Computed values

DFT-PBE gives a substitutional carbon impurity at the boron site in tetragonal Co2B [I4/mcm, no. 140] (12.5% C) a D(E) averaged from about 0.4 eV below to about 0.4 eV above EF of 1.035 states/eV per atom, a spin polarisation of the electronic states near the Fermi level of -51.14 %, a total spin magnetic moment of the cell of 16.27 μB and a highest spin magnetic moment among all atomic sites of 1.081 μB.
DFT-PBE predicts that a substitutional oxygen impurity at the carbon site in hexagonal WC (under +0.5% of biaxial strain in the (0001) plane, 1 in 18) has a D(E) averaged from about 0.4 eV below to about 0.4 eV above EF of 0.111 states/eV per atom.